B1WC predicts that ordered ZnSe₀.₅Te₀.₂₅S₀.₂₅ (No. 6) (remark: doubtful: it includes the strain energy of another functional's geometry) has an energy of mixing ΔE_mix (reference states: Zn₂SeTe and Zn₂SeS, both in space group R3m) of 17.72 meV/atom.
HSE06 gives ordered ZnSe₀.₅Te₀.₁₂₅S₀.₃₇₅ (No. 160) an energy of mixing ΔE_mix (reference states: Zn₂SeTe and Zn₂SeS, both in space group R3m) of 13.51 meV/atom.